When CoNi4B2Si (space group I4/mcm, #140) is calculated with PBE, the calculated band gap on the k-point mesh, which may exceed the true gap (0 if below 0.1 eV) is 0.00 eV.
We ran PBE on Re3FeAs10 (space group P-1) and found that its calculated band gap on the k-point mesh, which may exceed the true gap (0 if below 0.1 eV) is 0.00 eV.
We ran PBE+U on VMn6SbO12 (space group C2/m, #12) and found that its calculated band gap on the k-point mesh, which may exceed the true gap (0 if below 0.1 eV) is 0.00 eV.
We ran r2SCAN on VCr2GaO6 (space group C2) and found that its calculated band gap on the k-point mesh, which may exceed the true gap (0 if below 0.1 eV) is 0.88 eV.